nitrogen on the oxygen site near the interface of a-HfO$_2$ on a-In$_2$O$_3$, at a depth of 5.5 Å in amorphous In$_2$O$_3$ from interface 1
functional: HSE06
remark: one site in one model; one charge is only metastable; the glass itself may hold the carrier; includes a wider rearrangement of the stack; a lower state of another sort isn't counted; an unsure charge correction; this method missed its lab check
E$_t$ − E$_v$ (+5/+4), a-In$_2$O$_3$: 2.55 eV

wurtzite ZnO (P63mc), Li on Zn's site next to Mg on Zn's site, charge 0, spin 1/2, about Cs symmetry, nucleus: Li with 3 O at 1.88 to 1.89 Å, part of the defect, 2.5 Å from the atom with the most spin
functional: HSE06
a$_{iso}$(⁷Li): -4.18 MHz
axial component b of the ⁷Li hyperfine tensor (A∥ = A$_{iso}$ + 2b): 1.81 MHz
⁷Li quadrupolar coupling constant C$_Q$: -0.37 MHz
quadrupole asymmetry parameter: 0.01
local spin population from Voronoi analysis: 0.002 electrons

amorphous GeSe2, one triplet O2 molecule, at one cell's bottleneck, centred 2.12 Å from the nearest atom of the undisturbed glass, closest contact O to Se 2.76 Å
functional: PBE0-D3(BJ) on r2SCAN+rVV10 geometries
remark: not checked against measurements; a learned potential made the glass; the search can miss sites where the gas takes an electron or reacts; the top is approximate, as no saddle converged
permeation energy barrier ΔE$_{perm}$ (top of the easiest pathway through the glass, with the free gas as zero): 0.77 eV
diffusion barrier (highest point on the lowest-barrier path through the glass, relative to the lowest-energy site): 0.88 eV

reconstructed a-SiO$_2$ surface with free OH groups, further modified with 5.5 HF per nm², recoil ejection of H from the surface, kick along the outward normal to the H atom and not to its ligands, which has 1 H-F bond to the surface or its ligands and lies 2.42 Å below the highest atom, 1.45 nm² cell at 0 K, one trajectory after a recoil of 6.378 eV, the departing fragment being the kicked atoms with any ligands that hung on them, less any that have broken away
functional: r2SCAN molecular dynamics
remark: a learned potential made the glass
spin moment integrated in the departing fragment's atomic spheres at 35.71 fs: 0.26 μ_B

*HCOOH → *CHOH + *O on CO*-precovered Rh(211), 9.4 CO* nm⁻², slab cell with a surface area of 1.07 nm²
functional: r2SCAN+rVV10//rev-vdW-DF2
remark: the same calculation in rev-vdW-DF2 missed its lab check on clean surfaces' barriers; the barrier may be too high, as the path starts above the reactants' lowest state; the slab's lower magnetic state isn't used
transition-state energy relative to the adsorbed reactant: 1.96 eV
reverse activation barrier from the separately adsorbed products: 1.01 eV
E$_{TS}$ relative to the gas-phase reactant: 0.94 eV
ΔE$_{TS}$ relative to the clean surface (gas-phase reference for both): 1.20 eV

Si(110), with one H on each top Si atom, etch step (*Si)SiCl3 → *SiCl + SiCl2(g) (SiCl2 leaving; once the site has reacted with 2 HCl), 1.25 nm² cell
functional: RPBE//r2SCAN+rVV10
remark: r2SCAN+rVV10 missed its lab check on barriers; a higher saddle may lie on the way; a lower path may exist; may include the relief of strain in an etched pit; other bonds change too
reverse activation energy relative to the adsorbed products: 2.28 eV

amorphous HfO2 with 6.7 OH per nm², then modified (added HCl: 5.0 per nm²), recoil ejection of HfCl2 from the surface, collective outward surface-normal kick of HfCl$_2$, 4 Hf-O and 1 Hf-Cl substrate bonds, Hf 1.85 Å below the highest atom, 1.19 nm² cell, 0 K
functional: r2SCAN
remark: a learned potential made the glass
⟨d(Hf-O)⟩ to the surface before the kick: 2.13 Å
pre-recoil Hf–Cl bond distance between the kicked species and the surface: 2.67 Å
average intra-group Hf-Cl bond length before the kick: 2.52 Å
sum of Bader charges over the group's atoms prior to recoil: 1.19 e
Bader effective charge of the struck hafnium atom before momentum transfer: 2.56 e
mean Bader charge ⟨q_Cl⟩ of its bonding partners before the recoil: -0.71 e

beta-Si3N4 (P63/m), interstitial Ir, charge -2, spin 1/2, about C3h symmetry, nucleus: N with 3 Si at 1.71 to 1.78 Å, 2.98 Å from the atom with the most spin, mean of 6 alike
functional: DD-PBE0 on HSE06 geometries
remark: this charge is never the stable one
¹⁴N isotropic hyperfine coupling constant: 6.51 MHz
¹⁴N anisotropic hyperfine constant b (A∥ = a + 2b): 1.75 MHz
¹⁴N nuclear quadrupole coupling constant: -2.18 MHz
local spin population from Voronoi analysis: 0.037 electrons